DFT results

intermetallic La3Ag2Zn2 in Immm
functional: r2SCAN meta-GGA
remark: metallic, and in good metals electrons carry most of the heat
bulk over shear modulus: 2.71
longitudinal sound speed: 3.15 km/s
transverse sound speed: 1.57 km/s
mean sound speed: 1.76 km/s
Debye temperature: 177 K
minimum lattice thermal conductivity: 0.40 W/(m K)

intermetallic La3Ag2Au in Cmmm
functional: r2SCAN meta-GGA
colour CIELAB (L*): 80
colour CIELAB (a*): -8
colour CIELAB (b*): 9
colour CIELAB (C*): 12

NiRhTe4 (nickel rhodium telluride) in P2/m
functional: r2SCAN+rVV10
shear modulus: 27.2 GPa
Young's modulus: 70.4 GPa
Poisson ratio: 0.29
density: 7.95 g/cm³
hydrostatic bulk modulus: 50.8 GPa
universal anisotropy index: 1.2

Sc3TiNb3N8 in R-3m
functional: r2SCAN meta-GGA
electrons per atom (filled shells, Sc 3d): 1.5
band centre from the Fermi level (filled shells, Sc 3d): -4.11 eV
electrons per atom (filled shells, Ti 3d): 2.2
band centre from the Fermi level (filled shells, Ti 3d): -4.54 eV
electrons per atom (filled shells, Nb 4d): 3.2
band centre from the Fermi level (filled shells, Nb 4d): -4.45 eV